DFT results

Formula; Symmetry; System; Method; Result
Ag1 Co1 Cu6; #25; -; EAM (force field); "Hill shear modulus 25.26 GPa; VRH Young's modulus 70.80 GPa; Poisson's ratio (Voigt–Reuss–Hill average) 0.401; speed of sound (longitudinal, polycrystalline) 4.132 km s⁻¹; vt (polycrystal) 1.677 km s⁻¹; θD from elastic constants 242.5 K"
Cu1 In12 Nb8 Ni3; #166; -; PET-OMat-S (machine-learned potential); "Hill shear modulus 61.97 GPa; VRH Young's modulus 159.1 GPa; elastic stiffness constant C11 183.2 GPa; elastic stiffness constant C12 65.83 GPa; elastic stiffness constant C13 97.57 GPa; elastic stiffness constant C33 236.2 GPa"
Mo5Cr3; P4/mmm; -; PET-OMat-S (machine-learned potential); "Hill shear modulus 99.13 GPa; VRH Young's modulus 260.7 GPa; elastic stiffness constant C11 409.1 GPa; elastic stiffness constant C12 140.1 GPa; elastic stiffness constant C13 149.8 GPa; elastic stiffness constant C33 415.6 GPa"
N2 Zn3; #167; -; PET-OMat-S (machine-learned potential); "Hill shear modulus 36.28 GPa; VRH Young's modulus 99.83 GPa; elastic stiffness constant C11 227.9 GPa; elastic stiffness constant C12 101.2 GPa; elastic stiffness constant C13 99.80 GPa; elastic stiffness constant C33 164.4 GPa"
Hg3 Te7 Zn4; #160; R3m order with 43% unlike pairs; Stillinger-Weber (force field); "Hill shear modulus 17.57 GPa; VRH Young's modulus 47.05 GPa; elastic stiffness constant C11 79.09 GPa; elastic stiffness constant C12 38.46 GPa; elastic stiffness constant C13 33.22 GPa; elastic stiffness constant C33 70.84 GPa"
Te1 Zr3; #82; -; PET-OMAD-S (machine-learned potential); "Hill shear modulus 50.07 GPa; VRH Young's modulus 130.4 GPa; elastic stiffness constant C11 173.3 GPa; elastic stiffness constant C12 89.64 GPa; elastic stiffness constant C13 68.77 GPa; elastic stiffness constant C33 188.1 GPa"
ZrTiGe2Se2; P4mm; -; PET-MAD-S 1.6 (machine-learned potential); "Hill shear modulus 63.74 GPa; VRH Young's modulus 157.5 GPa; elastic stiffness constant C11 173.2 GPa; elastic stiffness constant C12 68.08 GPa; elastic stiffness constant C13 63.21 GPa; elastic stiffness constant C33 160.1 GPa"
As1 Sc1; #194; -; PET-OMat-S (machine-learned potential); "Hill shear modulus 54.06 GPa; VRH Young's modulus 133.0 GPa; elastic stiffness constant C11 132.3 GPa; elastic stiffness constant C12 47.54 GPa; elastic stiffness constant C13 48.67 GPa; elastic stiffness constant C33 194.8 GPa"
Ag2 Al3 Ni1; #156; -; MACE-MPA-0 (machine-learned potential); "Hill shear modulus 29.42 GPa; VRH Young's modulus 79.56 GPa; elastic stiffness constant C11 127.3 GPa; elastic stiffness constant C12 71.32 GPa; elastic stiffness constant C13 63.87 GPa; elastic stiffness constant C33 156.5 GPa"
Ru7 W6; #166; -; PET-OMat-S (machine-learned potential); "Hill shear modulus 58.89 GPa; VRH Young's modulus 165.2 GPa; elastic stiffness constant C11 395.4 GPa; elastic stiffness constant C12 242.1 GPa; elastic stiffness constant C13 201.5 GPa; elastic stiffness constant C33 461.5 GPa"
O4 Sc6 Te1; #12; -; MACE-MPA-0 (machine-learned potential); "Hill shear modulus 32.04 GPa; VRH Young's modulus 87.65 GPa; Poisson's ratio (Voigt–Reuss–Hill average) 0.368; speed of sound (longitudinal, polycrystalline) 5.662 km s⁻¹; vt (polycrystal) 2.591 km s⁻¹; θD from elastic constants 355.8 K"
CaBr2; Pnma; -; HSEsol+SOC; "Hill shear modulus 6.74 GPa; VRH Young's modulus 17.02 GPa; Poisson's ratio (Voigt–Reuss–Hill average) 0.263; speed of sound (longitudinal, polycrystalline) 2.506 km s⁻¹; vt (polycrystal) 1.422 km s⁻¹; θD from elastic constants 146.5 K"